DFT results

According to r2SCAN meta-GGA, an H atom (neighbours Zn at 1.72 Å (which has 5 O), Ga at 1.95 Å (4 O); nearest O at 2.28 and 2.29 Å) with the most spin in its sphere at interstitial H (charge 0; as H on metal; nearest metals Zn at 1.7 Å, Ga at 1.9 Å, Ga at 2.7 Å, Zn at 2.9 Å and Ga at 2.9 Å) in non-crystalline Ga-Zn oxide of metal composition Ga:Zn = 1:2 (remark: a learned potential made the glass; the structure isn't a minimum in HSE06; this form is never the stable one in HSE06) has a l = 0 component of the spin population in the atom's PAW augmentation sphere of 0.224 electrons.

At the r2SCAN meta-GGA level, interstitial H (H_i) diffusion in IGZO (InGaZnO4) (P2/m, No. 10) (with its cations ordered, path: the lowest for long-range travel along one line, charge +1) (remark: a rival form or path lies close; not checked against measurements) shows an activation energy for migration under hydrostatic strain, volume change -1.5% of 0.364 eV, an activation energy for migration under hydrostatic strain, volume change +1.5% of 0.381 eV, a diffusion barrier at -2% equibiaxial strain in the (001) plane of 0.255 eV, a diffusion barrier at +2% equibiaxial strain in the (001) plane of 0.432 eV, an E_m under [100] uniaxial stress at -1% strain of 0.352 eV and an E_m under [100] uniaxial stress at +1% strain of 0.395 eV.

At the rev-vdW-DF2 level, S in place of one Cu atom 3.7 Å below the Cu(110) surface (remark: this method missed its lab check on pure metals) shows an E_f(S_Cu) referenced to H2S(g) − H2(g) and solid Cu of 0.57 eV.

At the B2GP-PLYP-D3(BJ)//ωB97X-D3(BJ) level, gaseous CdCl (name: cadmium monochloride) (remark: not checked against measurements) shows a vertical ionization potential of 8.74 eV, an adiabatic IP of 8.67 eV, a vertical EA of 2.08 eV, an EA (adiabatic) of 2.35 eV and a vertical detachment energy of the anion of 2.68 eV.